Simulation summary

## CsGaO2 (space group Fd-3m, cubic)
DFT-r2SCAN results
magnetic moment: 0.00 μ_B/atom

## B2MgO8Sn4 (space group P-4, tetragonal)
DFT-r2SCAN results
magnetic moment: 0.00 μ_B/atom

## BaTiO3 (barium titanate) (space group P4bm, tetragonal)
DFT-r2SCAN results
magnetic moment: 0.00 μ_B/atom

## B4Sc2Sn2Ta (space group P-6m2, hexagonal)
DFT-r2SCAN results
magnetic moment: 0.00 μ_B/atom

## CaN2Nb (space group R-3m, rhombohedral)
DFT-r2SCAN results
magnetic moment: 0.00 μ_B/atom

## BiCa2H2 (space group I4/mmm, tetragonal)
DFT-PBEsol results
magnetic moment: 0.00 μ_B/atom

## LiSn3Sr2 (space group P6/mmm, hexagonal)
r2SCAN+rVV10 results
magnetic moment: 0.00 μ_B/atom

## Cr2GaSc (space group Fm-3m, cubic)
HSE06+D3 results
magnetic moment: 0.00 μ_B/atom

## BeCaPt (space group P213, cubic)
DFT-r2SCAN results
magnetic moment: 0.00 μ_B/atom

## CeMgNi4 (space group F-43m)
DFT-r2SCAN results
magnetic moment: 0.00 μ_B/atom

## LiMg2Ni2Sb2 (space group R3m, rhombohedral)
DFT-PBEsol results
magnetic moment: 0.00 μ_B/atom

## TiOF (titanium(III) oxyfluoride) (space group Pmmn, orthorhombic)
rev-vdW-DF2 results
magnetic moment: 0.00 μ_B/atom